First-principles data

r2SCAN+U+rVV10 predicts that NH₄VO(PO₄)·H₂O (space group P2₁) has a total magnetic moment per atom of 0.07 μB/atom.
r2SCAN+U predicts that IrAlCoO₆ (space group P3̄1c) has a total magnetic moment per atom of 0.00 μB/atom.
r2SCAN gives ZrScBa₂O₆ (space group Fm3̄m) a total magnetic moment per atom of 0.10 μB/atom.
r2SCAN predicts that WTa₆Ti₂ (space group P3̄m1) has a total magnetic moment per atom of 0.00 μB/atom.
r2SCAN+rVV10 predicts that EuKPSe₄ (space group Pnma) has a total magnetic moment per atom of 1.00 μB/atom.
r2SCAN gives Fe₂YLaGe₄ (space group Pm) a total magnetic moment per atom of 0.00 μB/atom.
r2SCAN predicts that K₂F₃ (space group Imma) has a total magnetic moment per atom of 0.20 μB/atom.
r2SCAN predicts that PdMn₂S₄ (space group Fd3̄m) has a total magnetic moment per atom of 0.87 μB/atom.
r2SCAN gives NiCoMo₂ (space group Pmmm) a total magnetic moment per atom of 0.00 μB/atom.
r2SCAN gives Zn₂NiCo (space group Cmmm) a total magnetic moment per atom of 0.30 μB/atom.
r2SCAN predicts that Zn₂K₃O₄ (space group C2/c) has a total magnetic moment per atom of 0.11 μB/atom.
r2SCAN gives Co₁₀Fe₄CrGe₅ (space group R3̄m) a total magnetic moment per atom of 1.40 μB/atom.
r2SCAN+U+rVV10 predicts that MnAgBr₃ (space group C2/m) has a total magnetic moment per atom of 0.00 μB/atom.
r2SCAN+U gives NaCeP2O7 (space group Pnma) a total magnetic moment per atom of 0.09 μB/atom.
r2SCAN predicts that AlMn₃V₂ (space group P4/mmm) has a total magnetic moment per atom of 0.72 μB/atom.
r2SCAN+rVV10 predicts that PaNa₂Br₆ (space group P3̄1c) has a total magnetic moment per atom of 0.11 μB/atom.
r2SCAN gives NiRhPd14 (space group Amm2) a total magnetic moment per atom of 0.51 μB/atom.
r2SCAN predicts that PuLi₂Cl₆ (space group P4₂/mnm) has a total magnetic moment per atom of 0.44 μB/atom.
r2SCAN gives Al₃Y₄Si (space group Imm2) a total magnetic moment per atom of 0.00 μB/atom.
r2SCAN+rVV10 gives NbMn₂S₆ (space group C2/m) a total magnetic moment per atom of 0.58 μB/atom.
r2SCAN gives Pd₃TiMg₂ (space group P4/mmm) a total magnetic moment per atom of 0.00 μB/atom.
r2SCAN predicts that UBa₂N₃ (space group Cmme) has a total magnetic moment per atom of 0.00 μB/atom.
r2SCAN gives MnCrV₃ (space group Cmcm) a total magnetic moment per atom of 0.04 μB/atom.
r2SCAN predicts that CrPd5Te (space group P4/mmm) has a total magnetic moment per atom of 0.00 μB/atom.